DFT results

Crystal & Space group & Theory & Remark & Energy of mixing from MgAg2SnS4 and MgNa2SnS4 in the I-4 structure [meV/atom] \\
\hline
MgNaAgSnS4 & I-4 & PBEsol & doubtful: the cell and its end members may not have kept one structure & 19.72 \\